{"compound": "hydrogenated amorphous silicon, with 10% H (modelled as H12Si108)", "system": "reaction Si-Si + HCl → Si-Cl + H-Si of one molecule with one Si-Si bond, at one 2.41 Å bond picked as typical, with the attacked Si bonded to 4 Si, and the leaving Si to 4 Si at angles of 90°, 107° and 118° to the bond, with the molecule beside it, before it reacts", "method": "r2SCAN+rVV10", "remark": "a learned potential made the glass", "distance from the attacked Si to the leaving Si [Å]": 2.41, "distance from the attacked Si to the molecule's Cl [Å]": 3.82, "distance from the molecule's Cl to the transferred H [Å]": 1.39, "distance from the leaving Si to the transferred H [Å]": 2.95}